DFT results

## reaction Ru(CH2CHCH2)2(cod)* → Ru(CH2CHCH2)(CH2CCH2)(cod)* + H* on Ru(0001) precovered with 7.5 O per nm², 1.59 nm² cell, cod: 1,5-cyclooctadiene
harmonic transition-state theory on rev-vdW-DF2 results
remark: this method missed its lab check on clean surfaces' barriers; any barrier to entering the layer is left out; may be too fast, as any rise to the separated fragments isn't counted
log10 of the probability of reaction per impinging gas molecule at 300 °C, provided the layer does not block it: -0.1

## the reaction Ir(EtCp)(CO)2* → Ir(CO)2* + (EtCp)* on Ir(111) precovered with 5.6 NH per nm², 1.61 nm² cell
harmonic transition-state theory on r2SCAN+rVV10//rev-vdW-DF2 results
remark: the same calculation in rev-vdW-DF2 missed its lab check on clean surfaces' barriers; the layer has a lower arrangement that the search missed; the barrier may be too high, as the path starts above the reactants' lowest state; the layer rearranges into a higher form than its reference, and a lower one may exist; the search may have missed a lower arrangement of the layer; no saddle, and the path may rise further; may be too fast, as any rise to the separated fragments isn't counted
log10 of the probability of reaction per impinging gas molecule at 300 °C, provided the layer does not block it: 0.0